First-principles data

1. Mg3Zn3S4Te2 [P3m1]: TPSS (remark: doubtful: it includes the strain energy of another functional's geometry) heat of formation -0.85 eV atom⁻¹
2. NbTaMo4 [Cmm2]: PBEsol heat of formation -0.07 eV atom⁻¹
3. ordered W0.5Mo0.5S0.5Se1.5 [P3m1]: HSE06+D3(BJ) heat of formation -0.77 eV atom⁻¹
4. CuPt3 [Pmmm]: HSE06 (remark: doubtful: it includes the strain energy of another functional's geometry) heat of formation -0.11 eV atom⁻¹
5. TiRhCu2Al8 [P422]: MS0 (remark: doubtful: it includes the strain energy of another functional's geometry) heat of formation -0.29 eV atom⁻¹
6. LuZrN2 [R-3m]: MACE-MPA-0 (machine-learned potential) heat of formation -1.87 eV atom⁻¹
7. Ba2AgAu [P3m1]: SG4 (remark: doubtful: it includes the strain energy of another functional's geometry) heat of formation -0.20 eV atom⁻¹
8. AgGa2S3I [Cm]: r2SCAN heat of formation -0.70 eV atom⁻¹
9. GaAlBP3 [P3m1]: MS1 heat of formation -0.33 eV atom⁻¹
10. TaBiO5 [C2/c]: r2SCAN+D3(BJ) heat of formation -1.79 eV atom⁻¹
11. SnSbSe3 [R-3]: PBEsol+D3(BJ) heat of formation -0.22 eV atom⁻¹
12. HfTaNb2N4 [P4mm]: PBEsol heat of formation -1.32 eV atom⁻¹
13. Pt4Au [I4/m]: PBEsol heat of formation 0.05 eV atom⁻¹
14. lead(IV) sulfide [I4/mcm]: LDA heat of formation -0.45 eV atom⁻¹
15. magnesium orthosilicate [Imma]: MACE-MPA-0 (machine-learned potential) heat of formation -2.81 eV atom⁻¹; vs expt.: Mg2SiO4 (forsterite, Pnma): formation enthalpy -2178 kJ/mol, or -3.225 eV/atom (298 K)
16. MgGa2SiO6 [R3]: HSE06 (remark: doubtful: it includes the strain energy of another functional's geometry) heat of formation -2.39 eV atom⁻¹